Compound	System	Method	Remark	Log10 of an upper bound on the total one-step unimolecular decomposition rate by way of monomers in s⁻¹ (100 °C)	Log10 of an upper bound on the total one-step unimolecular decomposition rate by way of monomers in s⁻¹ (200 °C)	Log10 of an upper bound on the total one-step unimolecular decomposition rate by way of monomers in s⁻¹ (300 °C)	Log10 of an upper bound on the total one-step unimolecular decomposition rate by way of monomers in s⁻¹ (400 °C)	Temperature at which an upper bound on the total one-step unimolecular decomposition rate by way of monomers reaches 0.01 s⁻¹ [°C]
gaseous Cu(Me-amd)	10 Pa in 100 Pa of N2, Me-amd: N,N'-dimethylacetamidinate	unimolecular rate theory on CCSD(T)//PBE0-D3(BJ)	the same calculation in ωB97M-V missed its lab check on main-group rates; the vapour is mostly oligomers, which may decompose faster; faster routes may be missing	-29.4	-17.9	-10.4	-5.4	505